{"compound": "(001) TiLu2O5 surface", "space_group": "Pnma", "system": "top layer LuO, then O, from the bulk band edges", "method": "HSE", "ionization energy [eV]": 6.48}
{"compound": "(01-12) WMg3O6 surface", "space_group": "R-3", "system": "top layer MgO2, then Mg, from the bulk band edges", "method": "r²SCAN", "ionization energy [eV]": 6.29}